DFT results

* B2 TiRu (space group Pm-3m), after r2SCAN structural relaxation: GGA-PBEsol areal ballistic conductance for transport normal to the (001) plane 0.495 ×10¹⁵ S/m², areal ballistic conductance for transport normal to the (110) plane 0.489 ×10¹⁵ S/m², areal ballistic conductance for transport normal to the (111) plane 0.493 ×10¹⁵ S/m²
* cubic LiPdIn2 (space group Fm-3m): r²SCAN (remark: not checked against measurements) areal ballistic conductance for transport normal to the (001) plane 0.604 ×10¹⁵ S/m², areal ballistic conductance for transport normal to the (110) plane 0.614 ×10¹⁵ S/m², areal ballistic conductance for transport normal to the (111) plane 0.640 ×10¹⁵ S/m², average Sharvin conductance per unit area over all plane orientations 0.620 ×10¹⁵ S/m²